Simulation summary

sp²-bonded a-BN with one extra K atom, E<sub>F</sub> at midgap by r2SCAN+rVV10 on r2SCAN geometries (remark: not checked against measurements; the glass is a bond-switching model; the guest binds to a flaw of the glass in some cells) => stable charge state q 1 e
extra Mo atom in organosilicate glass (SiCOH) with one methyl group to each Si, E<sub>F</sub> at midgap by DFT (r2SCAN) (remark: not checked against measurements; the glass is a bond-switching model; a higher charge may be more stable) => stable charge state q 1 e
Rh_i in a-SiCN:H ([H] = 39 at.%), E<sub>F</sub> at midgap by r2SCAN+rVV10 on r2SCAN geometries (remark: not checked against measurements; the glass is a bond-switching model; no lower charge was tried) => stable charge state q -1 e
interstitial Ca in amorphous SiO<sub>2</sub>, E<sub>F</sub> at midgap by r2SCAN+rVV10 on r2SCAN geometries (remark: not checked against measurements; a learned potential made the glass) => stable charge state q 2 e
interstitial Na in amorphous AlN, E<sub>F</sub> at midgap by HSE06 on r2SCAN geometries (remark: not checked against measurements; a learned potential made the glass) => stable charge state q 1 e
sp²-bonded a-BN with one extra Mg atom, E<sub>F</sub> at midgap by r2SCAN+rVV10 on r2SCAN geometries (remark: not checked against measurements; the glass is a bond-switching model; no lower charge was tried) => stable charge state q 0.00 e
extra Ga atom in borosilicate glass with four B to 15 Si, E<sub>F</sub> at midgap by PBEsol on r2SCAN geometries (remark: not checked against measurements; the glass is a bond-switching model) => stable charge state q 1 e
interstitial Cu atom in densified a-SiO<sub>2</sub>, E<sub>F</sub> at midgap by PBEsol on r2SCAN geometries (remark: not checked against measurements; the glass is a bond-switching model) => stable charge state q 1 e
Si (elemental silicon) [Fd-3m, #227], interstitial molybdenum atom at a pure-edge Lomer dislocation, Burgers vector 1/2⟨110⟩, line along ⟨110⟩, glide plane (001), core structure: 5/7 ring, one defect per 15.4 Å of line by HSE06 on r2SCAN geometries (remark: not checked against measurements; the crystal between the cell's cores is strongly sheared) => ground-state charge of the core-segregated defect with E<sub>F</sub> at the middle of the band gap 0.00 e, stable q (bulk site, E<sub>F</sub> − E<sub>V</sub> = E<sub>g</sub>/2) 0.00 e, (+1/0) transition level above the bulk valence band maximum for the defect in bulk material 0.31 eV
an extra Li atom in hydrogenated amorphous silicon carbide (SiC:H) with 42% H, Fermi level at mid-gap by DFT (r2SCAN) (remark: not checked against measurements; the glass is a bond-switching model) => stable charge state q 1 e
an extra Li atom in amorphous SiOₓ with x = 1.75, Fermi level at mid-gap by PBEsol on r2SCAN geometries (remark: not checked against measurements; the glass is a bond-switching model) => stable charge state q 1 e
interstitial Mo in amorphous HfSiO<sub>4</sub>, E<sub>F</sub> at midgap by PBEsol on r2SCAN geometries (remark: not checked against measurements; a learned potential made the glass; a higher charge may be more stable) => stable charge state q 3 e
Mg interstitial in amorphous SiBCN with an H content of 8%, E<sub>F</sub> at midgap by DD-PBE0 on r2SCAN geometries (remark: not checked against measurements; the glass is a bond-switching model; no lower charge was tried; the guest binds to a flaw of the glass in some cells) => stable charge state q 0.00 e
an extra Li atom in amorphous SiOCN with 11% H, Fermi level at mid-gap by PBEsol on r2SCAN geometries (remark: not checked against measurements; the glass is a bond-switching model) => stable charge state q 1 e
interstitial Na in OH-containing a-SiO<sub>2</sub> at one OH group per six Si, E<sub>F</sub> at midgap by DFT (r2SCAN) (remark: not checked against measurements; the glass is a bond-switching model) => stable charge state q 1 e
Ni_i in a-SiCN:H ([H] = 39 at.%), E<sub>F</sub> at midgap by DD-PBE0 on r2SCAN geometries (remark: not checked against measurements; the glass is a bond-switching model) => stable charge state q 0.00 e
Ru dissolved interstitially in amorphous silicon nitride SiN:H with 20% H, E<sub>F</sub> at midgap by DFT (r2SCAN) (remark: not checked against measurements; the glass is a bond-switching model) => stable charge state q 0.00 e
an extra Ru atom in amorphous InGaZnO4, Fermi level at mid-gap by DD-PBE0 on r2SCAN geometries (remark: not checked against measurements; a learned potential made the glass; the cell was lower at charge +3, which isn't counted) => stable charge state q 4 e
one extra Al atom in phosphosilicate glass whose P:Si atomic ratio is 1:8, E<sub>F</sub> at midgap by DFT (r2SCAN) (remark: not checked against measurements; the glass is a bond-switching model) => stable charge state q 1 e
interstitial Ga in amorphous Al<sub>2</sub>O<sub>3</sub>, E<sub>F</sub> at midgap by DD-PBE0 on r2SCAN geometries (remark: not checked against measurements; a learned potential made the glass) => stable charge state q 3 e
an extra Zn atom in amorphous ZrO2, Fermi level at mid-gap by DFT (r2SCAN) (remark: not checked against measurements; a learned potential made the glass) => stable charge state q 2 e
interstitial Na in amorphous TeO<sub>2</sub>, E<sub>F</sub> at midgap by DFT (r2SCAN) (remark: not checked against measurements; a learned potential made the glass) => stable charge state q 1 e
interstitial Ru in amorphous Ta<sub>3</sub>N<sub>5</sub>, E<sub>F</sub> at midgap by DD-PBE0 on r2SCAN geometries (remark: not checked against measurements; a learned potential made the glass) => stable charge state q 2 e
Mg interstitial defect in hydrogenated amorphous silicon nitride with excess Si (SiN:H, 13 at.% H), E<sub>F</sub> at midgap by HSE06 on r2SCAN geometries (remark: not checked against measurements; the glass is a bond-switching model; no lower charge was tried) => stable charge state q 0.00 e
interstitial Sc in amorphous SiO<sub>2</sub>, E<sub>F</sub> at midgap by HSE06 on r2SCAN geometries (remark: not checked against measurements; a learned potential made the glass) => stable charge state q 1 e
interstitial La in amorphous Al<sub>2</sub>O<sub>3</sub>, E<sub>F</sub> at midgap by DD-PBE0 on r2SCAN geometries (remark: not checked against measurements; a learned potential made the glass) => stable charge state q 3 e
interstitial Cu in amorphous Nb<sub>2</sub>O<sub>5</sub>, E<sub>F</sub> at midgap by PBEsol on r2SCAN geometries (remark: not checked against measurements; a learned potential made the glass) => stable charge state q 2 e
an extra Zn atom in amorphous SiO2 of ordinary density, built by bond switching, Fermi level at mid-gap by r2SCAN+rVV10 on r2SCAN geometries (remark: not checked against measurements; the glass is a bond-switching model; no lower charge was tried) => stable charge state q 0.00 e
an extra Zn atom in amorphous MgAl2O4, Fermi level at mid-gap by DD-PBE0 on r2SCAN geometries (remark: not checked against measurements; a learned potential made the glass) => stable charge state q 2 e
Na interstitial in amorphous SiOCN with an H content of 11%, E<sub>F</sub> at midgap by HSE06 on r2SCAN geometries (remark: not checked against measurements; the glass is a bond-switching model) => stable charge state q 1 e
interstitial Cs in amorphous Si<sub>3</sub>N<sub>4</sub>, E<sub>F</sub> at midgap by PBEsol on r2SCAN geometries (remark: not checked against measurements; a learned potential made the glass; the guest binds to a flaw of the glass in some cells; this method may prefer other sites) => stable charge state q 1 e
SiC [F-43m], C vacancy at the Si core of the Lomer edge dislocation, Burgers vector 1/2⟨110⟩, line along ⟨110⟩, glide plane (001), core structure: 5/7 ring, one defect per 12.3 Å of line by HSE06 on r2SCAN geometries (remark: not checked against measurements; the crystal between the cell's cores is strongly sheared) => ground-state charge of the core-segregated defect with E<sub>F</sub> at the middle of the band gap 2 e, stable q (bulk site, E<sub>F</sub> − E<sub>V</sub> = E<sub>g</sub>/2) 2 e, ε(+2/0) − E<sub>VBM</sub>,bulk at the core 1.43 eV, (+2/+1) transition level above the bulk valence band maximum for the defect in bulk material 1.75 eV, (+1/0) transition level above the bulk valence band maximum for the defect in bulk material 1.82 eV